First-principles data

Within r2SCAN, KIO2F2 (P-421m) is found to have an energy of formation of -1.54 eV/atom. Measurements on KIO2F2 (Pca21) find a formation enthalpy of -876.6 kJ/mol (single crystal, 298 K).
Within r2SCAN, CsSn2I4Cl (I4/mcm, #140) is found to have an energy of formation of -0.96 eV/atom.
Within r2SCAN+D4, Si2AsPCl2 (Pm, #6) is found to have an energy of formation of -0.67 eV/atom.
Within r2SCAN, the cesium scandium telluride CsScTe3 (Cmcm, #63) is found to have an energy of formation of -1.15 eV/atom.
Within r2SCAN+rVV10, stannic oxide (SnO2) (C2/m, #12) is found to have an energy of formation of -1.88 eV/atom. When SnO2 (cassiterite, P42/mnm) is measured, the formation enthalpy is -577.63 kJ/mol (298 K).
Within r2SCAN+rVV10, the cesium molybdenum telluride Cs2Mo3Te3 (P-6m2, #187) is found to have an energy of formation of -0.61 eV/atom.
Within r2SCAN, LaPdSiH (P4/nmm) is found to have an energy of formation of -0.86 eV/atom.
Within r2SCAN, BaNi2H6 (P6/mmm) is found to have an energy of formation of -0.33 eV/atom.